HSE06+D3(BJ) gives MgO<sub>3</sub>Sn<sub>2</sub> (#31) a calculated lowest direct bandgap of 1.913 eV.
PET-OMAD-S (machine-learned potential) gives BiRh<sub>6</sub>Sn<sub>3</sub>Sr (#187) a mean atomic volume of 18.5 Å³ per atom.
HSE06 gives K2LiAg3V2O8 (P-4) (-1% biaxial strain in the (001) plane) a calculated band-gap energy of 3.25 eV.
PBEsol predicts that BiHf (#198) has a minimum optical phonon frequency ω<sub>min</sub> at the Γ point (imaginary modes negative) of 69.30 cm-1.
BLYP predicts that NiSc<sub>3</sub> (#63) (-4.5% biaxial strain in the (001) plane) has a DOS near E<sub>F</sub> (about ±0.2 eV) of 1.301 states/eV per atom.
M05-2X predicts that CFN<sub>2</sub>Nd (#63) has a maximum spin magnetic moment on a single atom of 3.931 Bohr magnetons.
HSE06 predicts that Hg<sub>2</sub>Mg<sub>2</sub>SSe<sub>3</sub> (#156) has a bulk modulus of 52 GPa.
TM gives Al<sub>3</sub>Co<sub>2</sub>Ni (#123) a DOS near E<sub>F</sub> (about ±0.2 eV) of 0.554 states/eV per atom.